First-principles data

| Crystal | Method | Energy of the sextet relative to the quartet [kJ/mol] | Energy of the doublet relative to the quartet [kJ/mol] |
|---|---|---|---|
| gaseous RuCl3 | ωB97M(2)//PBE0-D3(BJ) | 42.1 | 35.3 |